| formula | symmetry | case | functional | result |
|---|---|---|---|---|
| orthorhombic PtNi5Al6 | Cmmm, #65 | (010) surface, 6.2-Å-thick slab | DFT-PBEsol | density of states N(E) averaged over approximately EF ± 0.2 eV 0.448 states/eV per atom |
| tetragonal Ir3Pt | I4/mmm, #139 | neutral missing Ir atom (v_Ir) (site 2 of 2), 32 atoms/cell | DFT-PBEsol | density of states N(E) averaged over approximately EF ± 0.4 eV 1.115 states/eV per atom |